Simulation summary

We ran r²SCAN on Sc₂ZrTi₃Mn₂P₄ in No. 8 (remark: doubtful) and found that its density is 4.903 g/cm³, its mean distance to the nearest neighbour is 2.594 Å, its lattice constant a is 7.271 Å, its lattice constant b is 7.479 Å, its lattice constant c is 13.91 Å and its β of the conventional cell is 90.14 °. We ran r²SCAN on a neutral Al antisite on the Ga site in GaAlS₃ in No. 155 (pure-element reservoirs, 40-atom supercell) and found that its defect formation energy is -1.46 eV. When the (001) surface of Cr₄SnS₈ in No. 216 (t_film = 5.0 Å) is calculated with DFT-LDA, the net moment is 0.91 μB per atom. When a neutral Ti vacancy in Ti2NbZn in I4/mmm (36-atom cell, from the pure elements) is calculated with r²SCAN, the defect formation energy is 1.86 eV. We ran HISS on the (100) surface of Fr₂TaOCl₅ in No. 107 (t_film = 3.5 Å) and found that its ionization potential is 7.87 eV. When a sheet of gamma-InSe in R3m (3 layers) is calculated with rVV10, the hole mass (harmonic mean over directions) is 1.301 m_e. We ran r²SCAN on the (110) surface of Sc₂HfIn₃ in No. 123 (t_film = 4.5 Å) and found that its mean distance to the nearest neighbour is 3.068 Å, its distance between the film's outermost nuclei is 2.393 Å and its shortest distance between two atoms is 3.014 Å. We ran r²SCAN on SrHf₃N₄ in No. 194 and found that its lattice constant a is 3.255 Å and its lattice constant c is 22.30 Å. We ran r2SCAN+D3(BJ) on the (110) surface of Al₂SiSe in No. 122 (t_film = 6.0 Å) (remark: doubtful: it includes the strain energy of another functional's geometry) and found that its surface energy is 0.95 J/m². We ran HSE on the (100) surface of Co₂Pd₂Ni₅ in No. 12 (t_film = 15.4 Å) and found that its density of states within about 0.2 eV of the Fermi level is 0.241 states/eV per atom, its spin polarisation near the Fermi level is -9.36 % and its largest spin moment on one atom is 2.499 μB. We ran HISS on the (010) surface of CaMg₃Zn in No. 11 (t_film = 8.5 Å) and found that its work function is 3.36 eV. We ran HSE06+D3(BJ) on As substituting for Se (site 3 of 3) in TaPtSSe3 in P3m1 (1 in 12) and found that its substitution energy is 0.89 eV. We ran BEEF-vdW on a neutral missing Pu atom in cubic Laves phase PuIr₂ (supercell of 24 atoms) and found that its density of states within about 0.4 eV of the Fermi level is 2.013 states/eV per atom, its spin polarisation near the Fermi level is 76.31 %, its net spin moment of the cell is 31.96 μB and its largest spin moment on one atom is 5.051 μB. When Sr₂RuRhSi₂ in No. 115 is calculated with r²SCAN (remark: doubtful: it relaxed to a cell whose proportions differ from the given one's by over 8%), the bulk modulus is 36 GPa. We ran vdW-DF2 on a neutral missing Mo atom (site 1 of 4) in Mo₄S₂SeTe₅ in No. 156 (pure-element reservoirs, 36-atom supercell) (remark: doubtful: it includes the strain energy of another functional's geometry) and found that its defect formation energy is 2.49 eV. We ran r²SCAN on the (110) surface of Zr₂CoNiSb₂ in No. 122 (t_film = 6.4 Å) and found that its mean distance to the nearest neighbour is 2.543 Å, its distance between the film's outermost nuclei is 4.585 Å and its shortest distance between two atoms is 2.462 Å. We ran MS2 on TaVN in No. 8 (remark: doubtful: it includes the strain energy of another functional's geometry) and found that its energy of formation is -0.94 eV per atom. We ran r²SCAN on HfTi2SiO8 in Cmm2 and found that its volume is 10.2 Å³ per atom. We ran r²SCAN on a neutral La vacancy (next to 1 Sb, 3 Se and 2 Sn) in La4SnSbSe2 in P2/m (32-atom cell) and found that its mean outward shift of the defect site's first shell of neighbours is 0.039 Å and its largest shift of a host atom is 0.139 Å. We ran r²SCAN on the (110) surface of Nb5IrRh4 in P4/mmm (4.0 Å film) (remark: doubtful) and found that its density of states within about 0.2 eV of the Fermi level is 1.065 states/eV per atom. When a neutral missing Co atom (site 2 of 3) in Co₅PtAl₆ in No. 65 (supercell of 36 atoms) is calculated with HSE, the density of states within about 0.4 eV of the Fermi level is 0.288 states/eV per atom, the spin polarisation near the Fermi level is -8.47 %, the net spin moment of the cell is 11.91 μB and the largest spin moment on one atom is 1.295 μB. We ran HSE on an O-for-S substitution (site 2 of 2) in BaHf₄S₈ in No. 166 (1/16 substitution) and found that its density of states within about 0.4 eV of the Fermi level is 0.282 states/eV per atom. When a neutral missing Pd atom (site 1 of 4) in Pd₅Bi₂ in No. 2 (supercell of 28 atoms) is calculated with r²SCAN, the mean outward shift of the defect site's first shell of neighbours is -0.032 Å and the largest shift of a host atom is 0.089 Å. We ran r2SCAN+D3(BJ) on the (101̄0) surface of K₄ZnSb₂ in No. 166 (t_film = 8.6 Å) and found that its surface energy is 0.37 J/m².